Compound  Symmetry  Functional  Result
LaPtAuSn2 intermetallic  P2_1/m, #11  r2SCAN meta-GGA  Au 5d electron count per atom (filled states) 9.6; occupied Au 5d band centre relative to E_F -4.96 eV; Sn 5s electron count per atom (filled states) 1.4; occupied Sn 5s band centre relative to E_F -7.89 eV; Sn 5p electron count per atom (filled states) 2.8; occupied Sn 5p band centre relative to E_F -3.33 eV
Ba5H(BO3)3  C222_1, #20  r2SCAN meta-GGA  distance between the nearest boron and oxygen atoms 1.38 Å; distance between the nearest barium and oxygen atoms 2.62 Å; distance between the nearest barium and hydrogen atoms 2.91 Å
C8H6O4S2W  P-1  HSE06 hybrid DFT  computed E_gap 2.53 eV
Sm2OSeF2  P63/m  r2SCAN meta-GGA  F 2p electron count per atom (filled states) 5.6; mean energy of the filled fluorine 2p states measured from the valence band edge -5.45 eV
Sc4SnTe4 (scandium tin telluride)  C2/m, #12  r²SCAN+rVV10  cell volume per atom 27.8 Å^3/atom
La2MgGeN  P4/mmm, #123  r2SCAN meta-GGA  cell volume per atom 22.4 Å^3/atom
NiIr3 intermetallic  I4/mmm, #139  r2SCAN meta-GGA  modulus of the Ni atomic spin moment with SO coupling 0.70 Bohr magnetons; modulus of the Ir atomic spin moment with SO coupling 0.19 Bohr magnetons; net spin moment with SOC 1.21 μB per formula unit
ScAuZn2  Fm-3m  r2SCAN meta-GGA  computed fundamental gap including spin–orbit effects 0.00 eV
NiPt2Te6  C2/m  r²SCAN+rVV10  distance between the nearest nickel and tellurium atoms 2.58 Å; distance between the nearest platinum and tellurium atoms 2.67 Å
InNb(PO4)2(SO4)  Cc, #9  r2SCAN meta-GGA  P 3p electron count per atom (filled states) 1.0; mean energy of the filled phosphorus 3p states measured from the valence band edge -4.95 eV; S 3p electron count per atom (filled states) 1.2; mean energy of the filled sulfur 3p states measured from the valence band edge -6.67 eV; O 2p electron count per atom (filled states) 4.9; mean energy of the filled oxygen 2p states measured from the valence band edge -2.96 eV
MgRh6Ge3P  P-6m2  r2SCAN meta-GGA  principal EFG component V_zz at the Mg site -0.40 ×10²¹ V/m²; Mg quadrupolar asymmetry parameter η_Q 0.00; size of the Mg NMR quadrupolar coupling C_Q 1.92 MHz; Mg NQR frequency ν_NQR (highest line) 0.577 MHz; principal EFG component V_zz at the Ge site 9.31 ×10²¹ V/m²; Ge quadrupolar asymmetry parameter η_Q 0.73
Mg3Al5  P63/mmc  r2SCAN meta-GGA  mean ε2 over 800–2500 nm (interband only, no Drude term) 115
Sr6Bi2PN  P2_1/c, #14  HSE06 hybrid DFT  computed E_gap 1.06 eV
CuFeF6 (copper iron fluoride)  R-3, #148  r²SCAN+U  electron effective mass m_n* (density of states) 7.5 m0; conduction-band effective DOS at 300 K 5.2e+20 per cm³; gap to the next-higher conduction band in the same spin channel 0.20 eV; energy separation to the opposite-spin conduction band minimum 2.10 eV; hole mass 2.8 m0; valence-band density-of-states effective mass 4.5 m0
Sc2Pd3In intermetallic  P-3m1, #164  r2SCAN meta-GGA  maximum ρλ over the transport axes 13.6 ×10⁻¹⁶ Ω m²
Mg6Ni2In  Immm  r2SCAN meta-GGA  ΔH_f -0.11 eV/atom
RaSi4O9  P-6c2  r²SCAN shifted to the HSE06 gap  long-wavelength index of refraction 1.65; clamped-ion dielectric permittivity ε(∞) 2.71; index of refraction n for 589 nm light 1.66; Δn (long-wavelength limit) 0.009; birefringence at 589 nm 0.009; Abbe no. 84
LaY2S4 (lanthanum yttrium sulfide)  Cmcm, #63  r2SCAN meta-GGA  La 5d partial density of states at the Fermi level per eV per La atom 0.41; La 4f partial density of states at the Fermi level per eV per La atom 0.20; Y 4d partial density of states at the Fermi level per eV per Y atom 0.40; S 3p partial density of states at the Fermi level per eV per S atom 0.033
C16H13FN2O2  P-1, #2  r²SCAN+rVV10  CBM effective mass 11.00 m0
Ba2RhTiO6 (barium rhodium titanium oxide)  Fm-3m, #225  HSE06 hybrid DFT  maximum absolute site-projected moment within Rh spheres 0.46 Bohr magnetons
Zr2RhGa3 intermetallic  Cm, #8  r2SCAN meta-GGA  average Zr Bader charge 1.49 e; average Rh Bader charge -1.44 e; average Ga Bader charge -0.52 e
CaRh6Zn5 intermetallic  Immm, #71  r2SCAN meta-GGA  C_abs/V of a small sphere in water (400–700 nm) 20 μm²/μm³; C_abs/V of a small sphere in water (700–1350 nm) 6.6 μm²/μm³
SrTi3Bi4 intermetallic  Fmmm, #69  r²SCAN+rVV10  Re ε_r at 633 nm wavelength -0.08; imaginary part of the dielectric function at 633 nm 20
Hf4Pd2In5 intermetallic  P2/m, #10  r2SCAN meta-GGA  DOS at E_F with SOC 0.50 per eV per atom
RuBrF4  P1, #1  r²SCAN+rVV10  cell volume per atom 18.4 Å^3/atom
Cu5Ag intermetallic  Cmmm, #65  r2SCAN meta-GGA  L* 85; CIE 1976 a* coordinate 1; yellowness (b*) 9; metric chroma C*_ab 9
Ca2SiTe4  Pnma, #62  r²SCAN+rVV10  CBM effective mass 0.83 m0
LuRuH4 (lutetium ruthenium hydride)  Ama2, #40  r2SCAN meta-GGA  reflectance dip wavelength 530 nm; reflectance at the local minimum of the reflection spectrum 28 %
BaCaMgBr6 (barium calcium magnesium bromide)  P-31c, #163  r²SCAN+rVV10  energy separation ΔE to the next valence band 0.00 eV
Pt4Ag2Au5 intermetallic  P-1, #2  r2SCAN meta-GGA  Pt–Pt nearest-neighbor distance 2.72 Å; distance between the nearest platinum and gold atoms 2.81 Å; Au–Au nearest-neighbor distance 2.82 Å; distance between the nearest silver and gold atoms 2.83 Å
Fe3Ni3B2  P21  r2SCAN meta-GGA  free-carrier plasma frequency 2.70 eV; root-mean-square Fermi velocity 2.18 ×10⁵ m/s; figure of merit ρ_0λ 18.5 ×10⁻¹⁶ Ω m²; smallest intraband plasma frequency 2.50 eV; Drude plasma energy (maximum over directions) 2.88 eV; ρλ product along the best axis 16.4 ×10⁻¹⁶ Ω m²
Fe2Co3Ga intermetallic  P-3m1, #164  r2SCAN meta-GGA  principal EFG component V_zz at the Ga site 0.62 ×10²¹ V/m²; Ga quadrupolar asymmetry parameter η_Q 0.00; size of the Ga NMR quadrupolar coupling C_Q 2.55 MHz; Ga NQR frequency ν_NQR (highest line) 1.28 MHz